Calculations on an EtCp overlayer on the (100) face of rhodium (1.82 nm² cell) with optB88-vdW//rev-vdW-DF2 (remark: not checked against measurements) yield an adsorbate formation energy averaged over the layer, 0.6 nm⁻², with chemical potentials set by CH4(g) and H2(g) of 4.20 eV, an adsorbate formation energy averaged over the layer, 1.1 nm⁻², with chemical potentials set by CH4(g) and H2(g) of 4.24 eV, an adsorbate formation energy averaged over the layer, 1.7 nm⁻², with chemical potentials set by CH4(g) and H2(g) of 4.27 eV, an adsorbate formation energy averaged over the layer, 2.2 nm⁻², with chemical potentials set by CH4(g) and H2(g) of 4.28 eV and an adsorbate formation energy averaged over the layer, 2.8 nm⁻², with chemical potentials set by CH4(g) and H2(g) of 4.38 eV.

With RPBE//rev-vdW-DF2, we obtain for an adlayer of OH on Al/Cu-terminated θ-CuAl2(101) (1.41 nm² cell) (remark: not checked against measurements) an adsorbate formation energy averaged over the layer, 0.7 nm⁻², with chemical potentials set by H2O(g) and H2(g) of -0.86 eV.